DFT results

[SOGGA] La₂YNi (#99) (remark: doubtful: it includes the strain energy of another functional's geometry): formation energy per atom = -0.07 eV atom⁻¹
[optB88-vdW] (100)-oriented FeCu₈ surface (#139), 7.6 Å thick (remark: not the ground state): net magnetic moment μ = 0.31 μ_B/atom
[r²SCAN+rVV10] Cd₄Sn₅GeO₁₆ (#2), neutral tin interstitial, supercell size: 26 atoms, reference: pure elements (remark: doubtful: it includes the strain energy of another functional's geometry): energy of formation = 0.52 eV
[Stillinger-Weber (force field)] Cd₂HgSSe₂ (#156) (remark: without LO-TO splitting): highest Γ-point phonon frequency = 354 cm⁻¹
[r²SCAN+SOC] Co₂Zr₃Si₄ (#12), substitutional molybdenum on the zirconium site (13-fold site), 1/9 substitution: electronic density of states near the Fermi level (within about 0.4 eV) = 0.564 states/eV per atom
[HSE06] (112̄0)-oriented TlGeSbBr₆ surface (#149), 3.6 Å thick (remark: doubtful: the cells may differ in a second way, such as a distortion that only some of them made, so their differences needn't come from the stated change): theoretical minimum direct band gap = 3.045 eV
[r²SCAN] TiIrSi (#62): a = 6.258 Å, cell length b = 3.851 Å, c = 7.199 Å, density = 10.27 g/cm^3, mean nearest-neighbour distance = 2.481 Å, average nearest-neighbor distance around Si (CN = 9) = 2.566 Å
[HSE06] Ti3Cu4Ge2 (P31m), neutral Cu-on-Ti antisite, 27-atom cell: electronic density of states near the Fermi level (within about 0.4 eV) = 0.371 states/eV per atom